Computed values

compound  symmetry  case  theory  remark  result
H-capped (001) face of silicon with 2×1 periodicity  -  band of the Ge-B stretch of BH2 bonded to two Ge (mixed with the skeletal bend at Ge bonded to B, Ge and two Si; the lower in wavenumber of 2 such; one mode per cell) at the reacting site after the step BH3(g) + H* → BH2* + H2(g) (at a surface Ge atom next to Ge), 2.4 nm² surface cell  rev-vdW-DF2  the product may have lower forms  ν̃_harm 341 cm^-1
alpha-cristobalite SiO₂ (101) surface carrying 4.9 × 10¹⁴ single silanols/cm²  -  band of the O-H stretch of weakly hydrogen-bonded OH bonded to Si (one mode per cell) at the reacting site before the step O-H* + GaMe3 → O-GaMe2* + CH4, 1.6 nm² surface cell  DFT-PBEsol  such values missed their lab check in r2SCAN+rVV10  ν̃_harm 3493 cm^-1
β-Si₃N₄  -  interstitial H, charge -1, Cs symmetry, local vibrational mode: the 3rd highest of 3, a bend or wag of H across its bonds to Si and Si  DFT-r2SCAN  -  ν_harm 1467 cm^-1
wurtzite GaN  P63mc  interstitial H next to interstitial N, charge +1, C1 symmetry, local vibrational mode: the 2nd highest of 7, a bend or wag of H across its bond to N  RPBE at r²SCAN's lattice  -  ν_harm 1485 cm^-1
baddeleyite-type HfO₂  -  C–C defect pair (C_O–C_O), charge 0, at a 4-fold site of O and a 3-fold site of O, C1 symmetry, local vibrational mode: the only one, mainly a stretch of C-C  PBEsol at r²SCAN's lattice  its lab check passed, but had no case like this  ν_harm 1317 cm^-1